DFT results

Crystal & System & Theory & Result \\
\hline
gaseous [(GaF3)2]⁻ & doublet, rearranged, anion of: gallium trifluoride dimer & ωB97X-D3(BJ) & Ga-Ga distance 3.547 Å; shortest Ga-F distance 1.769 Å \\
gaseous [(GaH3)2]⁻ & doublet, rearranged, anion of: gallium trihydride dimer & ωB97X-D3(BJ) & Ga-Ga distance 2.725 Å; shortest Ga-H distance 1.597 Å \\